| Formula | Symmetry | Case | Method | Result |
|---|---|---|---|---|
| ordered Sc0.5In0.5N | C2/m, no. 12 | -1.2% [001] uniaxial strain | DFT-r2SCAN | distance from nitrogen to the furthest atom in its first coordination sphere 2.332 Å; average Poisson strain 0.292 % |
| Ga4Al2N4SbP | Cm | -1.5% biaxial strain in the (100) plane | DFT-r2SCAN | distance from nitrogen to the furthest atom in its first coordination sphere 2.076 Å; lattice strain Δd/d_0 of the (100) planes 0.717 % |
| Al2InScN4 | C2/m, no. 12 | under an applied pressure of 6 GPa | DFT-r2SCAN | distance from nitrogen to the furthest atom in its first coordination sphere 2.252 Å; change in cell volume -2.440 % |
| ZrHf2N | Cmmm, no. 65 | - | DFT-r2SCAN | distance from nitrogen to the furthest atom in its first coordination sphere 2.430 Å |
| AlBN2 | Pmn21, no. 31 | under an applied pressure of 16 GPa | DFT-r2SCAN | distance from nitrogen to the furthest atom in its first coordination sphere 1.842 Å; change in cell volume -5.426 % |
| ordered Mo1.5W0.5N | Pmm2, no. 25 | +1% [001] uniaxial strain | DFT-r2SCAN | distance from nitrogen to the furthest atom in its first coordination sphere 2.251 Å; average Poisson strain -0.270 % |
| AlIn2ScN4 | Cmmm, no. 65 | under an applied pressure of 6 GPa | DFT-HSE06 | distance from nitrogen to the furthest atom in its first coordination sphere 2.342 Å; change in cell volume -2.608 % |
| AlGaB2N4 | Pm, no. 6 | under biaxial strain of -1.5% in the (010) plane | DFT-r2SCAN | distance from nitrogen to the furthest atom in its first coordination sphere 1.683 Å; lattice strain Δd/d_0 of the (010) planes 0.764 % |